Computed values

DFT-LDA gives a CuInP2S6-type monolayer of CuSbP2Se6 (relaxed from a polar start, dipole pointing up) (remark: the same calculation in r2SCAN+rVV10 missed its lab check; another form is lower than the polar one) a height of the mobile cation above the layer's middle of 1.214 Å.